Calculated properties

| compound | symmetry | system | theory | remark | result |
|---|---|---|---|---|---|
| cubic Y2O3 | Ia-3 | Ni on Y's site, on the Y site with 6 O neighbours at a mean 2.28 Å, net spin 1 μB at charge 0 and 2 μB at charge -1 | DFT-HSE06 | from an extrapolated curve; such values missed their lab check | relaxation energy (charge 0, from the geometry of charge -1) 1.13 eV; Huang Rhys factor (charge 0, from the geometry of charge -1) 27 |
| cubic RhAl (rhodium aluminide) | Pm-3m | Sc substituting for Rh | PBEsol on r²SCAN geometries | not checked against measurements; may not be converged with the cell's size | solution energy (against bulk Sc and bulk Rh) 2.38 eV |
| alpha-aluminum oxide | - | Mo substituting for Al, M_tot = 1 μ_B at q = -2, M_tot = 0 μ_B at q = -3 | DD-r²SCAN | - | mass-weighted displacement ΔQ between the charge states (-2/-3) 1.10 amu^½ Å; largest displacement of an atom between the charge states (-2/-3) 0.08 Å |
| RuOF4 adsorbed on Ru(0001) with an B precoverage of 23.6 nm⁻² | - | periodic surface cell of 1.02 square nanometres | r²SCAN+rVV10//rev-vdW-DF2 | the same calculation in rev-vdW-DF2 missed its lab check on clean surfaces; it may split as it lands; the layer has a lower arrangement that the search missed; the search may have missed a lower arrangement of the layer; it binds differently on the clean surface | change in adsorption energy from the clean surface (positive if weaker) -0.12 eV |
| magnesium aluminate spinel | Fd-3m | Rh substituting for Mg | DD-RSH-CAM | less sure for a partly filled d or f shell; the host's gap may be too wide | transition level above valence band (+3/+2) 1.60 eV; transition level below conduction band (+3/+2) 7.63 eV; transition level above valence band (+2/+1) 2.14 eV; transition level below conduction band (+2/+1) 7.09 eV; transition level above valence band (+1/0) 3.05 eV; transition level below conduction band (+1/0) 6.18 eV |
| gas-phase TS for protolytic formation of AlBrF2 from AlF3 and HBr with release of HF | - | on the singlet potential energy surface | ωB97X-D3(BJ) | - | magnitude of the imaginary frequency 690 cm-1; total Hirshfeld charge on the first reactant's atoms -0.15 e |
| cubic TaC (tantalum carbide) | Fm-3m | interstitial P, minimum-energy P_C kick-out configuration, P adjacent to 1 C, C host atoms displaced from lattice sites, P from P2 gas | DFT-r2SCAN | not checked against measurements; the small cell strains the interstitial, raising its energy | solution energy (without zero-point energy) 6.19 eV; solution energy (with zero-point energy) 6.25 eV |
| the aqueous conversion of [Hf(C2H3O2)2(OH)3(H2O)]⁻ (pentagonal bipyramidal, singlet, ligand bound by 3 carboxyl O) to [Hf(C2H3O2)2(OH)3]⁻ (pentagonal bipyramidal, singlet, ligand bound by 4 carboxyl O) | - | balanced by liquid water; ligand, in any protonation state: acetate | ωB97M-V/SMD//B3LYP-D4 with no outer waters | not checked against measurements | standard Gibbs energy change at 25 °C -10.0 kJ/mol |